{"compound": "Fe5Al6", "space_group": "Immm, orthorhombic", "method": "r²SCAN", "metric chroma (C*)": 6, "lightness L*": 76, "CIELAB a*": 2, "CIELAB b*": 6, "minimum ħω_p over polarizations [eV]": 1.49, "principal plasma energy ratio ħω_p,mid/ħω_p,max": 0.73}
{"compound": "ScCoSn", "space_group": "Pnma, orthorhombic", "method": "r²SCAN", "metric chroma (C*)": 1, "lightness L*": 73, "CIELAB a*": 1, "CIELAB b*": 1, "minimum ħω_p over polarizations [eV]": 1.14, "principal plasma energy ratio ħω_p,mid/ħω_p,max": 0.86}
{"compound": "Mn3SnC", "space_group": "Pm-3m, cubic", "method": "r²SCAN", "metric chroma (C*)": 2, "lightness L*": 75.1, "CIELAB a*": 1, "CIELAB b*": 1, "minimum ħω_p over polarizations [eV]": 2.43, "principal plasma energy ratio ħω_p,mid/ħω_p,max": 1}
{"compound": "Ta2VC3", "space_group": "P-3m1", "method": "r²SCAN", "metric chroma (C*)": 6, "lightness L*": 72.9, "CIELAB a*": 3, "CIELAB b*": 5, "minimum ħω_p over polarizations [eV]": 3.54, "principal plasma energy ratio ħω_p,mid/ħω_p,max": 0.93}
{"compound": "SrCo2As2", "space_group": "I4/mmm, tetragonal", "method": "r²SCAN", "metric chroma (C*)": 4, "lightness L*": 72, "CIELAB a*": -1, "CIELAB b*": 4, "minimum ħω_p over polarizations [eV]": 2.70, "principal plasma energy ratio ħω_p,mid/ħω_p,max": 0.71}
{"compound": "Fe2CrAl", "space_group": "Fm-3m", "method": "r²SCAN", "metric chroma (C*)": 4, "lightness L*": 79, "CIELAB a*": 4, "CIELAB b*": -2, "minimum ħω_p over polarizations [eV]": 2.49, "principal plasma energy ratio ħω_p,mid/ħω_p,max": 1}
{"compound": "ThCr2Si2-type LaCo2Si2", "space_group": "I4/mmm, tetragonal", "method": "r²SCAN", "metric chroma (C*)": 6, "lightness L*": 71.8, "CIELAB a*": -4, "CIELAB b*": 4, "minimum ħω_p over polarizations [eV]": 2.36, "principal plasma energy ratio ħω_p,mid/ħω_p,max": 0.96}
{"compound": "Ca5Ir6O18", "space_group": "Im-3, cubic", "method": "r²SCAN", "metric chroma (C*)": 7, "lightness L*": 52, "CIELAB a*": 3, "CIELAB b*": -6, "α_sol (flat surface) [%]": 75, "visible light transmission (VLT) at 10 nm film thickness [%]": 69}